First-principles data

| crystal | space group | case | theory | remark | result |
|---|---|---|---|---|---|
| Cu2CeSi2 | - | slab cut parallel to the (100) plane, about 8 Å thick, with Y for the outermost Ce | PBEsol+SOC | - | work function 4.27 eV |
| W4NbS8Se2 | Cm | - | DFT-r2SCAN | doubtful: it includes the strain energy of another functional's geometry | formation energy -0.92 eV/atom |
| Sn2Si5 | P1 | Al substituting for Si (site 10 of 10), 1 in 20 | DFT-HSE06 | - | substitution energy 0.33 eV |
| OsCs2O2Cl4 | I4/mmm | (100) facet, 3.6 Å film | DFT-HSE06 | - | electron affinity 3.27 eV |
| ordered ZrIn0.5Al0.5 | I-4m2 | Ti_{Zr} center (site 1 of 2), 1 in 18 | DFT-r2SCAN | - | lattice constant a 4.155 Å; lattice constant c 9.688 Å; mean distance from the doped site to its 12 nearest neighbours 3.074 Å; change in volume per atom -0.878 % |
| TiHf2Se4Te2 | Cm | two-dimensional crystal, 1 layer | rVV10 | - | formation energy -0.93 eV/atom |
| Sb2OS2 | Cmc21 | - | TASK | - | mean electron effective mass 0.30 m_e |
| MnSc6As2 | - | slab cut parallel to the (10-10) plane, about 12 Å thick (on the ordered crystal's own axes), with La for the outermost Sc | DFT-r2SCAN | - | density of states within about 0.2 eV of the Fermi level 0.533 states/eV per atom; spin polarisation near the Fermi level 20.19 %; largest spin moment on one atom 2.706 μB |
| VHfS4 | P-3m1 | In_{V} center, 1 in 6 | PBEsol+DMFT | doubtful: the cells may differ in a second way, such as a distortion that only some of them made, so their differences needn't come from the stated change | largest lasting moment of a d shell in the paramagnet 1.204 μB; largest instantaneous moment of a d shell 2.021 μB |
| NbZrCAs | P-3m1 | (11-20) facet, 5.0 Å film | DFT-PBEsol | - | density of states within about 0.2 eV of the Fermi level 0.563 states/eV per atom |
| IrRhGa8Al2 | I422 | - | SCAN | - | density of states within about 0.4 eV of the Fermi level 0.341 states/eV per atom |
| PtNiO3 | R-3 | (11-20) facet, 7.7 Å film | r²SCAN+rVV10 | not the ground state | work function 6.56 eV |
| Mo4BiY3N12 | C2 | - | DFT-HSE06 | - | calculated band gap 2.22 eV |
| ThTlTe2Br | P21/m | (010) surface, 6.7 Å film | DFT-PBEsol | - | calculated band gap 1.13 eV |
| r-BN | R3m | Si_{N} center, 1 in 32 | r²SCAN+rVV10 | - | substitution energy 9.11 eV |
| Sn2Ni3CuAu | P1 | Sn_{Au}[0] center, 35-atom cell, from the pure elements | PET-MAD-S 1.6 (machine-learned potential) | - | formation energy -0.39 eV |